Task: estimate the r2SCAN+rVV10//rev-vdW-DF2 result for the dissociation of adsorbed CH3NH into adsorbed CH2NH and H on Ru(10-15) (remark: the same calculation in rev-vdW-DF2 missed its lab check).
Answer: activation barrier from the adsorbed reactant 0.46 eV

Q: What does r2SCAN+rVV10//rev-vdW-DF2 give for BHN(CH3)2(ads) → N(CH3)2(ads) + BH(ads) on Mo(111) (remark: the same calculation in rev-vdW-DF2 missed its lab check)?
A: The activation barrier from the adsorbed reactant is 0.76 eV.